DFT results

HSE06 gives MnCo$_{5}$ (space group P4/mmm, No. 123) (remark: doubtful: it includes the strain energy of another functional's geometry) a formation energy of 0.07 eV per atom.

r²SCAN gives the (11$\bar{2}$0) facet of ScMoO$_{2}$ (space group R$\bar{3}$m, No. 166) (6.0 Å film) an ionization potential of 1.81 eV.

rVV10 predicts that Pd (space group R-3m) has a density of states within about 0.2 eV of the Fermi level of 2.286 states/eV per atom and a mean Fermi velocity of 2.299 10⁵ m/s.

PBEsol predicts that a neutral missing platinum atom (next to 8 Al, 5 Pt and 1 Ru) in RuRhPt$_{2}$Al$_{4}$ (space group P4mm, No. 99) (32-atom cell, from the pure elements) has a formation energy of 1.82 eV.

SCAN+rVV10 predicts that the (100) facet of SrMgSn (space group Pnma, No. 62) (16.2 Å film) (remark: doubtful: it includes the strain energy of another functional's geometry) has a surface energy of 1.10 J/m².

PBEsol gives a slab cut parallel to the (100) plane of Pd$_{7}$In (about 8 Å thick, with Al for the outermost In) a mean distance to the nearest neighbour of 2.656 Å, a height between the outermost atoms of 6.110 Å and a distance from a replaced site to the nearest atom of the rest of the film of 2.552 Å.

PET-OMat-S (machine-learned potential) predicts that Ni2CuSn4 (space group R-3m) has a formation energy of -0.16 eV per atom.

r²SCAN+rVV10 gives the (100) facet of BaTiNiAs$_{2}$ (space group I$\bar{4}$m2, No. 119) (10.0 Å film) (remark: doubtful: it includes the strain energy of another functional's geometry) a surface energy of 1.36 J/m².

optB88-vdW gives the (010) surface of Ti5WGe2Si2 (space group Cmmm) (6.5 Å film) a work function of 3.91 eV.

PBEsol predicts that antimony at the tellurium position (site 3 of 4) in MgCd$_{5}$Se$_{2}$Te$_{4}$ (space group P3m1, No. 156) (1 in 12) (remark: doubtful: the moment doesn't fit the electron count, so bands are partly filled on this k-mesh) has a net spin moment of the cell of 0.555 μB and a largest spin moment on one atom of 0.134 μB.

mBEEF predicts that a slab cut parallel to the (010) plane of calcium zirconate (CaZrO$_{3}$) (about 10 Å thick (on the ordered crystal's own axes)) has an electron affinity of 1.51 eV.

r²SCAN gives the (10-10) surface of Y3ZnGa2 (space group P-3m1) (4.3 Å film) a mean distance to the nearest neighbour of 2.954 Å, a distance between the film's outermost nuclei of 2.984 Å and a shortest distance between two atoms of 2.907 Å.

OFR2 predicts that K substituting for Ti in anatase TiO2 (space group I41/amd) (1 in 10) (remark: doubtful: it includes the strain energy of another functional's geometry) has a substitution energy of 11.36 eV.

LDA gives SnGeSe2S (space group P21) (remark: doubtful: it includes the strain energy of another functional's geometry) an energy of mixing from SnGeSe3 and SnGeS3 in the P21/c structure of 7.809 meV/atom.

PBEsol+DMFT gives ScRhNi$_{4}$ (space group F$\bar{4}$3m, No. 216) a largest lasting moment of a d shell in the paramagnet of 0.217 μB and a largest instantaneous moment of a d shell of 1.199 μB.

TM predicts that P substituting for Ge (site 2 of 2) in GeNO2 (space group Pm) (1 in 8) (remark: doubtful: the moment doesn't fit the electron count, so bands are partly filled on this k-mesh) has a net spin moment of the cell of 0.556 μB and a largest spin moment on one atom of 0.053 μB.

r²SCAN predicts that the (001) facet of BaIn$_{4}$Ge$_{2}$ (space group P4$_{2}$/mnm, No. 136) (8.9 Å film) has a surface energy of 0.45 J/m².

mBEEF gives a neutral missing indium atom (site 3 of 5) in In$_{5}$AlN$_{5}$As (space group P1, No. 1) (24-atom cell, from the pure elements) (remark: doubtful: it includes the strain energy of another functional's geometry) a formation energy of 4.70 eV.

r²SCAN predicts that a neutral missing vanadium atom (site 2 of 6) in V$_{16}$SiC$_{4}$ (space group C2/m, No. 12) (42-atom cell) (remark: doubtful: a label or description may not fit the structure that was computed) has a mean outward shift of the defect site's first shell of neighbours of -0.031 Å.

PBEsol predicts that arsenic at the silicon position in Heusler-type trimanganese silicide (1 in 8) (remark: doubtful) has a density of states within about 0.4 eV of the Fermi level of 0.911 states/eV per atom, a spin polarisation near the Fermi level of 64.21 %, a net spin moment of the cell of 9.579 μB and a largest spin moment on one atom of 2.269 μB.

r²SCAN+D3(BJ)-ATM gives Sn substituting for P (next to 4 Al) in In2Al3P3As2 (space group Cm) (11.1% Sn) a calculated widest gap near the Fermi level of 1.026 eV and a calculated gap between filled and empty levels of 0.041 eV.

r²SCAN predicts that Mo substituting for Ta (site 3 of 3) in VTa3NbC5 (space group R3m) (11.1% Mo) has a lattice constant a of 3.122 Å, a lattice constant c of 37.97 Å, a mean distance from the doped site to its 6 nearest neighbours of 2.237 Å and a change in volume per atom of -0.415 %.

HSE06 predicts that La$_{3}$Pd$_{3}$PtGa$_{4}$ (space group Imm2, No. 44) has a calculated band gap of 0.00 eV.

r²SCAN+rVV10 gives the (010) facet of Ru$_{2}$Co$_{2}$NiAl$_{5}$ (space group Amm2, No. 38) (8.1 Å film) a work function of 4.92 eV.